Task: estimate the harmonic transition-state theory on r2SCAN+rVV10//rev-vdW-DF2 result for the reaction RuCp2* + O* → Ru(Cp)* + cyclo[CH(O)CHCHCHCH]* on Ru(10-15) (remark: the same calculation in rev-vdW-DF2 missed its lab check on barriers; only an estimate, as no saddle converged).
Answer: log10 of the forward rate constant in s⁻¹ (200 °C, per site at unit coverages) -11.7, log10 of the forward rate constant in s⁻¹ (300 °C, per site at unit coverages) -7.6, log10 of the forward rate constant in s⁻¹ (400 °C, per site at unit coverages) -4.7 and log10 of the backward rate constant in s⁻¹ (300 °C, per site at unit coverages) -8.4

Q: What does harmonic transition-state theory on rev-vdW-DF2 give for the reaction MoO2F2* → MoO2F* + F* on Mo(110) precovered with 23.2 B per nm² (1.12 nm² cell) (remark: this method missed its lab check on clean surfaces' barriers; may be too fast, as any rise to the separated fragments isn't counted)?
A: The log10 of the forward rate constant in s⁻¹ (200 °C) is 9.3, the log10 of the forward rate constant in s⁻¹ (300 °C) is 9.8, the log10 of the forward rate constant in s⁻¹ (400 °C) is 10.1 and the log10 of the reaction probability per collision from the gas (300 °C) is -3.3.